Simulation summary

crystal, system, functional, remark, quadrupole coupling C_Q of ⁶⁷Zn [MHz], field-gradient asymmetry η
amorphous InGaZnO4 of low density (5.24 g/cm³), "Zn atom (bonded to 4 O; 3.96 Å from the defect) at an O vacancy holding one H (charge -1; as H on metal; the missing O was bonded to 1 Ga and 2 Zn; nearest metals Zn at 1.6 Å, Ga at 1.7 Å, Zn at 2.1 Å, Zn at 2.8 Å and Zn at 3.7 Å)", r²SCAN, "such values missed their lab check; a learned potential made the glass; it may ionize in a larger cell; metals trap two of the electrons, and in HSE06 such forms are almost never as stable as charge +1", 21.7, 0.27